First-principles data

When an ordered alloy with silicon at a site fraction x = 1/8 on the aluminum sublattice of AlN [P6_3mc, no. 186] (wurtzite structure, neutral Al7SiN8 cell of symmetry P3m1, in tension along [0001], other stresses relaxed) is calculated with PBEsol, the true stress in tension at 13.1% strain is 31.1 GPa, the true stress in tension at 13.8% strain is 30.9 GPa, the true stress in tension at 14.4% strain is 30.2 GPa and the true stress in tension at 15% strain is 28.8 GPa.
When TaAl3 [I4/mmm, no. 139] (D022 structure, in tension along [110], other stresses relaxed) is calculated with RPBE, the true stress in tension at 1% strain is 2.67 GPa, the true stress in tension at 2.5% strain is 6.24 GPa, the true stress in tension at 5% strain is 11.1 GPa, the true stress in tension at 7.5% strain is 14.8 GPa, the true stress in tension at 10% strain is 17.6 GPa and the true stress in tension at 12.5% strain is 19.6 GPa.
We ran RPBE on an ordered alloy with scandium at a site fraction x = 1/4 on the gallium sublattice of GaN [P6_3mc, no. 186] (wurtzite structure, neutral Ga3ScN4 cell of symmetry P3m1, Sc fills whole (0001) planes, in tension along [0001], other stresses relaxed) and found that its true stress in tension at 1% strain is 2.41 GPa, its true stress in tension at 2.5% strain is 6.01 GPa, its true stress in tension at 5% strain is 11.8 GPa, its true stress in tension at 7.5% strain is 17.0 GPa, its true stress in tension at 10% strain is 21.0 GPa and its true stress in tension at 12.5% strain is 23.3 GPa.
When W [Im-3m, no. 229] (in tension along [210], other stresses relaxed) is calculated with RPBE, the true stress in tension at 1% strain is 3.81 GPa, the true stress in tension at 2.5% strain is 9.07 GPa, the true stress in tension at 5% strain is 16.8 GPa, the true stress in tension at 7.5% strain is 22.9 GPa, the true stress in tension at 10% strain is 26.8 GPa and the true stress in tension at 12.5% strain is 27.9 GPa.
We ran r2SCAN on GaAs [F-43m, no. 216] (in tension along [210], other stresses relaxed) and found that its true stress in tension at 15% strain is 12.4 GPa, its true stress in tension at 17.5% strain is 13.4 GPa, its true stress in tension at 20% strain is 14.1 GPa, its true stress in tension at 22.5% strain is 14.5 GPa, its true stress in tension at 25% strain is 14.6 GPa and its true stress in tension at 27.5% strain is 14.6 GPa.
We ran r2SCAN on Cu [Fm-3m] (under a constant hydrostatic pressure of 4 GPa, in tension along [111], other stresses relaxed, stress and strain counted from the hydrostatic state) (remark: past the first instability in r2SCAN) and found that its true stress in tension at 12.5% strain is 22.6 GPa, its true stress in tension at 15% strain is 24.9 GPa, its true stress in tension at 17.5% strain is 26.4 GPa, its true stress in tension at 18.1% strain is 26.6 GPa, its true stress in tension at 18.8% strain is 26.9 GPa and its true stress in tension at 20% strain is 27.3 GPa.
We ran r2SCAN on Al [Fm-3m, no. 225] (under a constant hydrostatic pressure of 4 GPa, in tension along [100], other stresses relaxed, stress and strain counted from the hydrostatic state) and found that its true stress in tension at 15% strain is 13.6 GPa and its true stress in tension at 17.5% strain is 14.9 GPa.
When an ordered alloy with gallium at a site fraction x = 1/4 on the indium sublattice of InP [F-43m, no. 216] (neutral In3GaP4 cell of symmetry P-43m, in tension along [111], other stresses relaxed) is calculated with RPBE, the true stress in tension at 13.1% strain is 9.19 GPa, the true stress in tension at 13.4% strain is 9.18 GPa, the true stress in tension at 13.8% strain is 8.80 GPa and the true stress in tension at 15% strain is 7.87 GPa.
We ran r2SCAN on MoSi2 [I4/mmm, no. 139] (C11b structure, in uniaxial strain normal to (110), lateral lattice held) and found that its true stress in tension at 1.2% strain is 5.37 GPa, its true stress in tension at 3% strain is 12.5 GPa, its true stress in tension at 6% strain is 22.2 GPa and its true stress in tension at 9% strain is 29.4 GPa.
When an ordered alloy with carbon at a site fraction x = 1/16 on the silicon sublattice of Si [Fd-3m, no. 227] (neutral Si15C cell of symmetry F-43m, in tension along [111], other stresses relaxed) is calculated with PBEsol (remark: the structure may change to another form before the highest stress), the true stress in tension at 22.5% strain is 16.2 GPa.
When an ordered alloy with lead at a site fraction x = 1/16 on the germanium sublattice of Ge [Fd-3m, no. 227] (neutral Ge15Pb cell of symmetry F-43m, in tension along [111], other stresses relaxed) is calculated with r2SCAN, the true stress in tension at 1% strain is 1.31 GPa, the true stress in tension at 2.5% strain is 3.15 GPa, the true stress in tension at 5% strain is 5.88 GPa, the true stress in tension at 7.5% strain is 8.29 GPa, the true stress in tension at 10% strain is 10.3 GPa and the true stress in tension at 12.5% strain is 11.6 GPa.
We ran RPBE on C [Fd-3m, no. 227] (in tension along [211], other stresses relaxed) and found that its true stress in tension at 13.8% strain is 85.6 GPa, its true stress in tension at 14.4% strain is 85.2 GPa and its true stress in tension at 15% strain is 80.9 GPa.
When TaN [P-6m2, no. 187] (WC-type structure, in tension along [2-1-10], other stresses relaxed) is calculated with RPBE, the true stress in tension at 1% strain is 5.16 GPa, the true stress in tension at 2.5% strain is 12.5 GPa, the true stress in tension at 5% strain is 23.7 GPa, the true stress in tension at 7.5% strain is 32.8 GPa, the true stress in tension at 10% strain is 40.4 GPa and the true stress in tension at 12.5% strain is 46.6 GPa.
When BN [F-43m, no. 216] (in tension along [100], other stresses relaxed) is calculated with r2SCAN, the true stress in tension at 1% strain is 7.64 GPa, the true stress in tension at 2.5% strain is 19.1 GPa, the true stress in tension at 5% strain is 37.9 GPa, the true stress in tension at 7.5% strain is 56.1 GPa, the true stress in tension at 10% strain is 73.7 GPa and the true stress in tension at 12.5% strain is 90.3 GPa.
When Ta [Im-3m] (in uniaxial strain normal to (110), lateral lattice held) is calculated with r2SCAN, the true stress in tension at 1.2% strain is 3.45 GPa, the true stress in tension at 3% strain is 8.32 GPa and the true stress in tension at 6% strain is 15.1 GPa.
When Nb [Im-3m, no. 229] (in tension along [100], other stresses relaxed) is calculated with PBEsol (remark: past the first instability in r2SCAN), the true stress in tension at 7.5% strain is 11.6 GPa, the true stress in tension at 10% strain is 14.7 GPa, the true stress in tension at 12.5% strain is 16.9 GPa, the true stress in tension at 15% strain is 18.4 GPa, the true stress in tension at 17.5% strain is 19.2 GPa and the true stress in tension at 18.8% strain is 18.9 GPa.
We ran RPBE on TiSi2 [Fddd] (C54 structure, axes b < a < c, in uniaxial strain normal to (001), lateral lattice held) (remark: past the first instability in r2SCAN) and found that its true stress in tension at 12% strain is 25.1 GPa, its true stress in tension at 15% strain is 26.7 GPa, its true stress in tension at 18% strain is 27.8 GPa, its true stress in tension at 21% strain is 28.4 GPa, its true stress in tension at 24% strain is 28.4 GPa and its true stress in tension at 27% strain is 27.8 GPa.
When Ir [Fm-3m] (under a constant hydrostatic pressure of 8 GPa, in tension along [100], other stresses relaxed, stress and strain counted from the hydrostatic state) is calculated with PBEsol, the true stress in tension at 1% strain is 5.28 GPa, the true stress in tension at 2.5% strain is 12.9 GPa, the true stress in tension at 5% strain is 24.6 GPa, the true stress in tension at 7.5% strain is 34.6 GPa and the true stress in tension at 10% strain is 42.7 GPa.
When SrTiO3 [Pm-3m, no. 221] (cubic perovskite structure, in tension along [111], other stresses relaxed) is calculated with PBEsol (remark: in r2SCAN the structure is unstable, or nearly so, even before it's strained), the true stress in tension at 1% strain is 2.81 GPa, the true stress in tension at 2.5% strain is 6.81 GPa, the true stress in tension at 5% strain is 13.1 GPa, the true stress in tension at 7.5% strain is 18.8 GPa, the true stress in tension at 10% strain is 24.0 GPa and the true stress in tension at 12.5% strain is 28.8 GPa.
When Rh [Fm-3m, no. 225] (under a constant hydrostatic pressure of 8 GPa, in tension along [100], other stresses relaxed, stress and strain counted from the hydrostatic state) is calculated with PBEsol (remark: past the first instability in r2SCAN), the true stress in tension at 12.5% strain is 35.5 GPa, the true stress in tension at 15% strain is 38.2 GPa, the true stress in tension at 17.5% strain is 40.2 GPa, the true stress in tension at 20% strain is 41.8 GPa, the true stress in tension at 22.5% strain is 43.3 GPa and the true stress in tension at 25% strain is 44.6 GPa.
When BAs [F-43m, no. 216] (in tension along [110], other stresses relaxed) is calculated with RPBE, the true stress in tension at 15% strain is 26.2 GPa, the true stress in tension at 17.5% strain is 27.9 GPa, the true stress in tension at 20% strain is 29.1 GPa, the true stress in tension at 22.5% strain is 29.7 GPa, the true stress in tension at 25% strain is 29.7 GPa and the true stress in tension at 27.5% strain is 29.2 GPa.
When SiO2 [P3121] (α-quartz structure, in tension along [2-1-10], other stresses relaxed) is calculated with PBEsol (remark: past the peak, where the crystal may have given way; past the first instability in r2SCAN), the true stress in tension at 36.2% strain is 35.5 GPa.
We ran r2SCAN on SiC [P6_3mc, no. 186] (4H polytype, in tension along [2-1-10], other stresses relaxed) and found that its true stress in tension at 1% strain is 4.87 GPa, its true stress in tension at 2.5% strain is 11.7 GPa, its true stress in tension at 5% strain is 22.0 GPa, its true stress in tension at 7.5% strain is 30.8 GPa, its true stress in tension at 10% strain is 38.2 GPa and its true stress in tension at 12.5% strain is 44.4 GPa.
When Ru [P63/mmc] (under a constant hydrostatic pressure of 4 GPa, in tension along [2-1-10], other stresses relaxed, stress and strain counted from the hydrostatic state) is calculated with r2SCAN, the true stress in tension at 13.8% strain is 31.9 GPa and the true stress in tension at 15% strain is 30.1 GPa.
We ran RPBE on TiN [Fm-3m, no. 225] (under a constant hydrostatic tension of 2 GPa, in tension along [111], other stresses relaxed, stress and strain counted from the hydrostatic state) (remark: past the first instability in r2SCAN) and found that its true stress in tension at 30% strain is 84.9 GPa, its true stress in tension at 32.5% strain is 88.1 GPa, its true stress in tension at 35% strain is 90.5 GPa, its true stress in tension at 37.5% strain is 92.2 GPa, its true stress in tension at 40% strain is 93.3 GPa and its true stress in tension at 42.5% strain is 93.7 GPa.
When LiTaO3 [R3c, no. 161] (LiNbO3-type structure, in tension along [10-1-1], other stresses relaxed) is calculated with PBEsol, the true stress in tension at 1% strain is 2.30 GPa, the true stress in tension at 2.5% strain is 5.20 GPa, the true stress in tension at 5% strain is 8.52 GPa, the true stress in tension at 6.2% strain is 9.57 GPa, the true stress in tension at 7.5% strain is 10.1 GPa and the true stress in tension at 8.5% strain is 10.2 GPa.
We ran RPBE on WSi2 [I4/mmm, no. 139] (C11b structure, in uniaxial strain normal to (110), lateral lattice held) (remark: past the first instability in r2SCAN) and found that its true stress in tension at 30% strain is 36.8 GPa.
We ran PBEsol on NiAl [Pm-3m, no. 221] (in tension along [110], other stresses relaxed) and found that its true stress in tension at 1% strain is 2.11 GPa, its true stress in tension at 2.5% strain is 5.28 GPa, its true stress in tension at 5% strain is 10.3 GPa and its true stress in tension at 7.5% strain is 14.8 GPa.
We ran r2SCAN on RuAl [Pm-3m] (under a constant hydrostatic pressure of 8 GPa, in tension along [100], other stresses relaxed, stress and strain counted from the hydrostatic state) and found that its true stress in tension at 1% strain is 2.62 GPa, its true stress in tension at 2.5% strain is 6.32 GPa, its true stress in tension at 5% strain is 12.0 GPa, its true stress in tension at 7.5% strain is 17.0 GPa, its true stress in tension at 10% strain is 21.4 GPa and its true stress in tension at 12.5% strain is 25.3 GPa.
When NiSi [Pnma, no. 62] (MnP-type structure, axes b < a < c, in tension along [010], other stresses relaxed) is calculated with RPBE (remark: not well converged with the k-mesh, so an early peak may not be real), the true stress in tension at 11.2% strain is 9.79 GPa, the true stress in tension at 12.5% strain is 10.4 GPa, the true stress in tension at 15% strain is 11.6 GPa, the true stress in tension at 17.5% strain is 12.5 GPa, the true stress in tension at 18.8% strain is 12.4 GPa and the true stress in tension at 20% strain is 11.6 GPa.
We ran r2SCAN on BaTiO3 [P4mm, no. 99] (tetragonal perovskite structure, in tension along [001], other stresses relaxed) (remark: in r2SCAN the structure is unstable, or nearly so, even before it's strained; the structure may change to another form before the highest stress) and found that its true stress in tension at 27.5% strain is 5.71 GPa, its true stress in tension at 30% strain is 6.58 GPa, its true stress in tension at 32.5% strain is 7.79 GPa, its true stress in tension at 35% strain is 9.04 GPa, its true stress in tension at 37.5% strain is 10.4 GPa and its true stress in tension at 40% strain is 11.9 GPa.
When HfO2 [P2_1/c, no. 14] (baddeleyite structure, axes a < b < c, β = 100°, in tension along [101], other stresses relaxed) is calculated with RPBE, the true stress in tension at 1% strain is 2.06 GPa, the true stress in tension at 2.5% strain is 4.60 GPa, the true stress in tension at 3.8% strain is 5.89 GPa, the true stress in tension at 4.4% strain is 6.15 GPa, the true stress in tension at 5% strain is 5.98 GPa and the true stress in tension at 7.5% strain is -1.15 GPa.